Calculated properties

Task: estimate the GGA-PBE result for Hf2CB (R-3m).
Answer: volume 13 Å³/atom

Q: What does GGA-PBEsol give for CaPbS6Ti2 (P4/mmm)?
A: The mass density is 4.308 g/cm³, the average nearest-neighbor distance is 2.535 Å, the a-axis length is 4.686 Å, the cell parameter along the c axis is 9.396 Å and the mean distance between the calcium site and the 12 closest atoms is 3.304 Å.

Task: estimate the LAK result for CN3Nb4 (Pmmm).
Answer: DOS within ~0.2 eV of EF 0.457 states/eV per atom

Task: estimate the PET-OMAD-S (machine-learned potential) result for Zn5In (R32).
Answer: E_form 0.1 eV atom⁻¹

Task: estimate the PET-OMat-S (machine-learned potential) result for CoPd (R-3m) (remark: not the ground state).
Answer: volume 13 Å³/atom

Q: What does AM05 give for Ga2IrPtSc4 (R-3m) (biaxial ε∥ = -0.8%, (0001) plane)?
A: The DOS within ~0.2 eV of EF is 0.492 states/eV per atom.

Task: estimate the EAM (force field) result for Co6NiPd (Pm).
Answer: K0 174 GPa

Q: What does r²SCAN give for NbS8VW (Cm)?
A: The DOS within ~0.4 eV of EF is 0.268 states/eV per atom.

Q: What does GGA-PBE give for GaAlSb2 (R3m)?
A: The volume is 30 Å³/atom.

Task: estimate the GGA-PBE result for AlIn2Sb3 (P-3m1).
Answer: DOS within ~0.2 eV of EF 0.626 states/eV per atom

Q: What does rigid-ion Morse (force field) give for ordered Zr0.25Ti0.75O2 (C222) (uniaxial strain ∥ [001]: -0.8%)?
A: The volume is 12 Å³/atom.

Task: estimate the PBE+D3(BJ) result for F2GeN2Si (Cmmm) (at a pressure of 6 GPa).
Answer: volume 10 Å³/atom

Task: estimate the MACE-MPA-0 (machine-learned potential) result for CoRuSi4 (R-3m) (remark: doubtful: it relaxed to a cell whose proportions differ from the given one's by over 8%).
Answer: C11 197.9 GPa, C12 142.5 GPa, C13 149.4 GPa, C33 218.6 GPa and C44 30.06 GPa

Q: What does PET-MAD-S 1.6 (machine-learned potential) give for TiWAlC (P-6m2) (P-6m2 order with 0% unlike pairs)?
A: The E_form is -0.4 eV atom⁻¹.

Q: What does PET-MAD-S 1.6 (machine-learned potential) give for GeIrRu (P6_3/mmc)?
A: The C11 is 202.8 GPa, the C12 is 369.4 GPa, the C13 is 127.8 GPa, the C33 is 383.9 GPa and the C44 is 46.14 GPa.

Q: What does GGA-PBE give for cubic CaRuO3 (Pm-3m) (remark: doubtful)?
A: The magnetic moment per atom is 0.4 μB per atom.

Q: What does LDA give for HfCl3 (P63/mcm) (at 2 GPa)?
A: The volume is 22 Å³/atom.

Task: estimate the GGA-PBEsol result for Co2Cu4Pt (R3m) ((0001) in-plane biaxial strain of -3.6%, no out-of-plane cell relaxation).
Answer: magnetic moment per atom 0.5 μB per atom

Task: estimate the B3LYP result for spinel O4Sc2Zn (biaxial ε∥ = +2%, (001) plane).
Answer: calculated bandgap energy 5.1 eV

Task: estimate the GGA-PBE result for ordered PbSe0.125Te0.875 (C2/m) (uniaxial strain ∥ [010]: -0.8%).
Answer: volume 35 Å³/atom

Q: What does GGA-PBEsol give for CoFe3Ni7Pd (Pmm2) ((001) in-plane biaxial strain of +1.5%, no out-of-plane cell relaxation)?
A: The magnetic moment per atom is 1.3 μB per atom.

Task: estimate the LDA result for FeBiAsS (P4/nmm).
Answer: magnetic moment per atom 0.4 μB per atom

Q: What does B3LYP give for NbS4Sb (I-4)?
A: The calculated bandgap energy is 1.3 eV.

Q: What does PBE+U give for LaVBiO6 (P-31c)?
A: The volume is 15 Å³/atom.